Computed values

* ordered SrTe1.5Se1.5 (Cm, No. 8): PET-OMat-S (machine-learned potential) formation energy -0.92 eV/atom
* Co6PdNi (P3m1, No. 156): r2SCAN lattice constant a 2.532 Å, lattice constant c 16.30 Å, density 9.521 g/cm³, mean distance to the nearest neighbour 2.457 Å, shortest distance between two atoms 2.423 Å
* LaMnSiN (P4/nmm, No. 129), Fe_Mn, site fraction 1/8: r2SCAN density of states within about 0.4 eV of the Fermi level 0.489 states/eV per atom, spin polarisation near the Fermi level -27.19 %, net spin moment of the cell 15.79 μB, largest spin moment on one atom 2.491 μB
* ZrSnS2Se2, atomically thin sheet, at an in-plane biaxial strain of -0.5%: optB88-vdW (remark: doubtful) work function 6.32 eV
* Zr3Au3Cu2(10-10) surface (P-62m, No. 189), d_slab = 5.9 Å: HSE06 computed band gap 0.00 eV
* Li2MgZrS4 (P2/m, No. 10): GW (G0W0 from HSE06) computed band gap 2.35 eV
* SrPt4B (P6/mmm, No. 191), Ir_Pt (6-fold site), site fraction 1/24: r2SCAN lattice constant a 5.545 Å, lattice constant c 7.536 Å, mean distance from the doped site to its 6 nearest neighbours 2.812 Å, change in volume per atom 0.041 %
* Y3Si (Pnma), (010) surface, 4.5 Å film: r2SCAN work function 2.88 eV
* K2Mn3S4 (P2/c, No. 13), neutral Va_S (site 2 of 2), 36-atom host supercell: r²SCANh (remark: not the ground state) computed widest gap near the Fermi level 1.558 eV, computed gap between filled and empty levels 1.558 eV, net spin moment of the cell 60 μB, largest spin moment on one atom 4.499 μB
* IrIn(010) surface (C2/m, No. 12), d_slab = 8.9 Å: r2SCAN mean distance to the nearest neighbour 2.702 Å, distance between the film's outermost nuclei 7.306 Å, shortest distance between two atoms 2.671 Å
* Sn3GeSi8 (P3m1, No. 156), neutral Va_Si (site 3 of 8), 48-atom host supercell: LDA (remark: doubtful) net spin moment of the cell 0.222 μB, largest spin moment on one atom 0.091 μB
* HfSn2S2Se4, neutral Va_S in a sheet, 27-atom host supercell: HISS (remark: doubtful) electron affinity 5.05 eV
* Sc4PAsBi2 (Imma, No. 74): r2SCAN lattice constant a 8.017 Å, lattice constant b 11.42 Å, lattice constant c 8.144 Å, density 6.266 g/cm³, mean distance to the nearest neighbour 2.787 Å, mean distance from Bi to its 6 nearest neighbours 2.929 Å
* Ga5N2P2Sb(11-20) surface (R3m, No. 160), d_slab = 3.6 Å: r2SCAN mean distance to the nearest neighbour 2.059 Å, distance between the film's outermost nuclei 3.207 Å, shortest distance between two atoms 1.857 Å
* Hf3Fe2In (P4/mmm, No. 123): mBEEF density of states within about 0.2 eV of the Fermi level 0.510 states/eV per atom
* BaAuBiSe3 (P21/m), (010) surface, 4.2 Å film: r2SCAN (remark: doubtful: it includes the strain energy of another functional's geometry) surface energy 0.38 J/m2
* Cd3ZnSSe3 (Pm, No. 6), neutral Va_Se (site 3 of 3), 32-atom host supercell: r²SCAN+D4 computed widest gap near the Fermi level 1.795 eV, computed gap between filled and empty levels 1.795 eV
* RuNi4Al5(110) surface (C2/m, No. 12), d_slab = 7.7 Å: r²SCAN+rVV10 surface energy 2.29 J/m2
* Y2ScAlO6 (C2/m, No. 12), Cl_O (3-fold site), site fraction 1/36: mBEEF net spin moment of the cell 1 μB, largest spin moment on one atom 0.215 μB
* HoAu2(001) surface (I4/mmm, No. 139), d_slab = 9.0 Å: MACE-MPA-0 (machine-learned potential) surface energy 0.92 J/m2
* YSc2N (R-3m, No. 166), neutral Va_Sc, relative to the pure elements, supercell of 36 atoms: PET-OMAD-S (machine-learned potential) formation energy 2.97 eV
* Hf5Ga2C3 (P-1, No. 2), neutral Hf_i, relative to the pure elements, supercell of 30 atoms: HSE06 (remark: doubtful: it includes the strain energy of another functional's geometry) formation energy 2.14 eV
* VIrO5 (C2/c, No. 15), neutral Va_Ir, 28-atom host supercell: r2SCAN mean outward shift of the defect site's first shell of neighbours 0.180 Å, largest shift of a host atom 0.358 Å
* Y2PbTe4 (C2/m, No. 12): BEEF-vdW (remark: doubtful: it includes the strain energy of another functional's geometry) formation energy -1.10 eV/atom
* Sr2ScBiO6(11-20) surface (R-3, No. 148), d_slab = 8.7 Å: SevenNet-0 (machine-learned potential) surface energy 0.90 J/m2
* Ba2AgIn7 (C222, No. 21), Sn_In (site 1 of 5), site fraction 1/21: r2SCAN lattice constant a 6.931 Å, lattice constant b 6.954 Å, lattice constant c 12.16 Å, mean distance from the doped site to its 4 nearest neighbours 2.919 Å, change in volume per atom 0.041 %
* Li4SrAs2 (R-3m, No. 166): PBEsol computed smallest direct gap 1.452 eV
* La2AgIn3 (P3m1): LDA density of states within about 0.2 eV of the Fermi level 0.228 states/eV per atom
* CrZr2TaC4 (Cmmm, No. 65), neutral Va_C (next to 1 Cr, 1 Ta and 4 Zr), relative to the pure elements, supercell of 32 atoms: r²SCAN+rVV10 (remark: doubtful: it includes the strain energy of another functional's geometry) formation energy 1.01 eV
* UPAs(100) surface (P4/nmm, No. 129), d_slab = 3.8 Å: PBEsol net magnetic moment 0.00 μB/atom
* La3BiO6 (R-3), Pr substituting for La, 1 in 12: PET-OMat-S (machine-learned potential) substitution energy 0.34 eV
* CsLiCdTe2 (I-4m2), (100) surface, 9.2 Å film: N12-SX ionization energy 5.15 eV